Computed values

crystal	space group	functional	polycrystalline transverse sound velocity [km s⁻¹]	θD from elastic constants [K]
triclinic ordered Cs2AuCuTe0.5SeS0.5	#1	PET-OMAD-S (machine-learned potential)	1.103	109.9